Calculated properties

## near-interfacial O_i defect in an a-HfO₂/a-InGaZn₄O₇ stack, 2.8 Å into the amorphous InGaZn4O7 from interface 1, bonded to 1 In + 1 O + 1 Zn at charge +1, bonded to 1 Ga + 3 Zn at charge -2
DFT-HSE06 results
remark: one site in one model; the defect moves or rebonds away from this site; its depth differs with its charge; this method missed its lab check
effective electron correlation energy, U_eff, of the defect in charge state 0: 1.35 eV
effective electron correlation energy, U_eff, of the defect in charge state -1: -0.49 eV

## gaseous PCl2Br, name: bromodichlorophosphine
ωB97X-D3(BJ) results
energy of zero-point vibrations: 0.128 eV

## amorphous 1:1:2 indium-gallium-zinc oxide, O atom (bonded to 2 In and 2 Zn; 3.64 Å from the defect) at an O vacancy holding one H (charge +1; as H on metal; the missing O was bonded to 1 In and 3 Zn; nearest metals Zn at 1.8 Å, In at 2.1 Å, Zn at 2.3 Å, Zn at 2.5 Å and Zn at 3.6 Å)
HSE06 on r2SCAN geometries results
remark: such values missed their lab check; a learned potential made the glass
¹⁷O quadrupole coupling constant (C_Q): -3.58 MHz

## clean TiN(100) surface, reaction [C6H4N3]* + Ru(EtCp)2 → EtCp* + [C6H4N3]Ru(EtCp)* (Ru(EtCp)2 = bis(ethylcyclopentadienyl)ruthenium) at a full inhibitor layer of benzotriazole (bound by benzotriazole → C6H4N3* + ½ H2; 5.0 per nm²), in-plane cell area 1.78 nm², pressure of the gas 10 Pa
transition-state theory on rev-vdW-DF2//r2SCAN+rVV10 results
remark: not checked against measurements; a surface atom is drawn up, over an unknown barrier; from a constrained structure, not a true saddle; its electronic state is in doubt; with estimated vibrations
log10(k/s⁻¹) from the adsorbed state at 250 °C: -111.2

## the reaction CH3C(O)CHC(CH2)O* → CH3CCHC(CH2)O* + O* on Mo(321)
optB88-vdW//rev-vdW-DF2 results
remark: not checked against measurements
reaction energy for separately adsorbed reactants and products: -1.20 eV

## Ru(0001), with a quarter layer of O in hcp hollows (2×2), surface Ru atom (bonded to H, O and 9 Ru, and to C of the adsorbate; 1.0 Å below the adsorbate-free surface's top heavy atom) beside the adsorbed product of the step Pt(MeCp)Me3 → C9H15Pt* + H* (Pt(MeCp)Me3 dissociates at a C-H bond of the ring's methyl), coverage 0.99 per nm²
r2SCAN+rVV10 results
remark: the product may have lower forms
ruthenium–hydrogen bond length: 1.88 Å
ruthenium–oxygen bond length: 2.05 Å
d_min(Ru–Ru): 2.56 Å
maximum Ru–Ru bond length: 2.88 Å
d(Ru–C_ads): 2.23 Å

## t-phase HfO₂ (P42/nmc) with 6.25% Ni (cation-site basis) and 3.12% compensating O vacancies (O-site basis), fully relaxed, single Hf₃₀Ni₂O₆₂ SQS
r2SCAN+rVV10 results
remark: the tetragonal cell is distorted, and is tetragonal only on average
effective coordination number of Ni: 5.0
mean Ni bond length: 2.035 Å
effective coordination number of Hf: 6.7
mean Hf bond length: 2.132 Å
effective coordination number of O: 3.4
mean O bond length: 2.127 Å

## the gas-phase dissociation SiPhF2 → SiF2 + Ph
ωB97M-V//ωB97X-D3(BJ) results
remark: not checked against measurements
0 K bond dissociation energy: 2.02 eV